When InGaZnO$_4$ (space group R3m) doped with 1.4×10²¹ cm⁻³ S on 2.78% of the O sites (Ga–Zn layer-segregated crystal, periodically repeated neutral dopant, mirror-only (m) site next to 1 Ga and 3 Zn, fixed undoped r2SCAN cell, no spin–orbit coupling) is calculated with HSE06 on r2SCAN geometries (remark: not checked against measurements; another form is close in energy, and other methods may prefer it; the valence band edge is ill-defined), the calculated mean energy of the S p level in the gap (above the valence band edge) is 0.30 eV, the calculated bottom of the S p level in the gap (above the valence band edge) is 0.17 eV, the calculated top of the S p level in the gap (above the valence band edge) is 0.43 eV, the filling of the S p level in the gap is 100 % and the share on S of the S p level in the gap is 31 %.